DFT results

With r2SCAN with semicore states, we obtain for an O atom (bonded to 3 In and 1 Ga at 1.90 to 2.46 Å) in a-InGaZnO4 (cooling rate 270 K/ps) (pristine structure from quench run 6) (remark: such values missed their lab check; a learned potential made the glass) an oxygen-17 quadrupolar coupling C_Q of 2.19 MHz.